reaction Nb(N(CH3)2)2* → Nb(N(CH3)2)* + N(CH3)2* on Si-terminated NbSi2(10-12)
functional: rev-vdW-DF2
TS Nb···N distance (bond cleavage): 3.94 Å
absolute value of the transition-state imaginary frequency, frozen slab: 58 cm⁻¹
transition-state net Bader charge of the adsorbate: 0.03 e
ZPE correction to the forward barrier: -0.07 eV